Simulation summary

Q: What does rev-vdW-DF2 give for HCO adsorbed at Ru(10-15) with 1.2 nm⁻² of pre-adsorbed chd (1.69 nm² cell, chd: 1,3-cyclohexadiene)?
A: The minimum bond length from adsorbed-species carbon to surface ruthenium is 2.08 Å, the minimum bond length from adsorbed-species hydrogen to surface ruthenium is 1.88 Å, the minimum bond length from adsorbed-species oxygen to surface ruthenium is 2.17 Å, the d(C–H) in the adsorbate is 1.21 Å and the d(C–O) in the adsorbate is 1.37 Å.

Task: estimate the r2SCAN ΔSCF on HSE06 geometries result for an O atom (bonded to 1 H at 0.97 Å and 2 Hf at 2.15 to 2.26 Å; bonded to the added H; 4.7 Å into the amorphous HfO2 from the SiO2/HfO2 interface nearest the channel's lower face) at interstitial H (charge +1; 5.2 Å into the amorphous HfO2 from the SiO2/HfO2 interface nearest the channel's lower face) in a stack of HfO2/SiO2 (IL)/Si(110) (remark: atoms' shifts narrowly missed their lab check; one small model of the interface; includes a wider rearrangement of the stack).
Answer: ΔE_B(O 1s) relative to the same atom in the defect-free system 1.32 eV

Task: estimate the PBEsol + harmonic transition-state theory on rescaled r2SCAN geometries and vibrations result for an added fluorine atom in amorphous TaN (mean over cells, no tunneling) (remark: not checked against measurements; a most stable site has a host atom moved to another place, and a lower one may have been missed; an unconverged hop may be higher; leaves out a cell with no converged saddle; for H in metallic glasses such barriers are mostly above the measured ones; a learned potential made the glass; may be off by several orders of magnitude).
Answer: log₁₀[D(25 °C)/(m²/s)] -55.8, log₁₀[D(100 °C)/(m²/s)] -45.9 and log₁₀[D(400 °C)/(m²/s)] -28.5

Task: estimate the DFT-HSE06 result for the zirconium-nitrogen pair (Zr_Sc–N_O) in cubic O3Sc2 (Ia-3) (in its lowest form at each charge) (remark: not checked against measurements).
Answer: lowest eigenvalue of the elastic dipole tensor in charge state 0 (positive for lattice expansion) 3.0 eV, second-largest principal component of the elastic dipole tensor for charge state 0 (positive if the defect expands the lattice) 3.8 eV and largest principal value of the elastic dipole tensor in charge state 0 (positive for lattice expansion) 5.1 eV

Task: estimate the DFT-HSE06 result for the vacancy-lithium pair (v_O–Li_Ga) in monoclinic Ga2O3 (on the Ga site with 6 O neighbours at a mean 2.00 Å and the O site with 3 Ga neighbours at a mean 1.87 Å, net spin 1 μB at charge -1 and 0 μB at charge -2, in a metastable form at charge -1) (remark: one charge is never the lowest (negative U); the host also self-traps holes; from an extrapolated curve; such barriers missed their lab check, and real ones can be far lower).
Answer: classical barrier to hole trapping by the defect in charge state -2, from configuration-coordinate curves 0.54 eV

Q: What does RPBE on r2SCAN+rVV10 geometries give for single Y atom on free-standing monolayer 1H-MoSe2 with a V_MoSe3 vacancy complex (one Mo and three neighbouring Se, cut from the upper face) (remark: the same calculation in r2SCAN+rVV10 missed its lab check)?
A: The E_ads at the most favorable site, referenced to the isolated atom, positive for binding is 5.97 eV, the saddle-point energy for passing through, measured from the free-atom limit is -5.12 eV, the energy at the most stable site relative to an adatom on the pristine sheet is -4.58 eV and the ΔE_TS for passing through the sheet (ref. adatom on pristine sheet) is -3.72 eV.

Task: estimate the DFT-HSE06 result for oxygen vacancy near the HfO2/Ge(001) interface (0.2 Å into the amorphous HfO2 from interface 2, the lower (001) face of Ge against HfO2, at a site bonded to 2 Ge + 1 Hf) (remark: one site in one model; the carrier is trapped on other atoms nearby).
Answer: total spin moment in charge state +1 1 Bohr magnetons, smallest Ge-Hf spacing across the vacancy for defect charge +1 3.62 Å and largest atomic Hirshfeld spin population, on Ge, charge state +1 0.18 Bohr magnetons

Q: What does HSE06 on r2SCAN geometries give for an O atom (bonded to 4 In; 2.42 Å from the defect) at interstitial H (charge -1; as H on metal; nearest metals In at 1.8 Å, In at 2.1 Å, In at 2.4 Å, Zn at 3.0 Å and Zn at 3.1 Å) in amorphous ternary oxide containing indium and zinc in a mole ratio of 2 to 1 (remark: such values missed their lab check; a learned potential made the glass; usually not the lowest form at this charge)?
A: The NQCC C_Q for ¹⁷O is 2.62 MHz.

Task: estimate the RPBE result for S diffusion along the coincidence interface of Cu(111) with N-terminated wurtzite AlN(000-1) (matched at 13:9 surface cells, rotated by 13.9°, AlN strained by -2.2% and -2.2%) (remark: the same calculation in r2SCAN missed its lab check; an idealized interface; the cell's two interfaces act on each other across the thin layer).
Answer: substitutional S energy relative to the most stable S site there 0.13 eV, relative energy of the substitutional S–vacancy pair on Cu sites, referenced to the most stable S state there 0.00 eV and excess energy of interstitial or interstitialcy S over the most favorable S state there 0.02 eV

Q: What does r2SCAN+rVV10 give for polar o-Hf0.5Zr0.5O2 co-doped on the cation sublattice with Al (6.25%) and P (6.25%) (stress-free, one quasi-random Hf14Zr14Al2P2O64 cell, single domain, axis 1 the long one and 3 along the polarization as counted from fluorite) (remark: not checked against measurements; uncertain, as one strain is very soft)?
A: The d31 is -4.2 pm/V, the d32 is -3.0 pm/V, the d15 is -3.0 pm/V and the d24 is 8.8 pm/V.

Q: What does r2SCAN+rVV10 give for the reaction Ge2H5* + H* → GeH2* + GeH4(g) (elimination from an adsorbed fragment; the group's GeH3 leaves with the other site's H, and its Ge atom bonds to that site) at two bonded surface atoms (Si-Ge2H5 and Si-H) on otherwise H-covered Si(110) (1.25 nm² cell)?
A: The final length of the Ge-Si bond formed in the reaction is 2.39 Å.

Task: estimate the r2SCAN on HSE06 geometries result for the nitrogen-indium pair (N_O–In_Hf) in baddeleyite-type HfO2 (charge +1, spin 1/2, on the O site with 3 Hf at a mean 2.08 Å, about C1 symmetry).
Answer: combined contribution of all hafnium atoms to the net spin magnetisation 0.01 electrons, combined contribution of all indium atoms to the net spin magnetisation 0.00 electrons, combined contribution of all nitrogen atoms to the net spin magnetisation 0.77 electrons and combined contribution of all oxygen atoms to the net spin magnetisation 0.23 electrons